First-principles data

AgInPt₂ (P4/mmm)
functional: SCAN
DOS near EF (about ±0.4 eV): 0.267 states/eV per atom

CoCu₂NbNiTi (P3m1), m/n superlattice, m = 1, n = 1
functional: DFT-LDA
DOS near EF (about ±0.4 eV): 0.845 states/eV per atom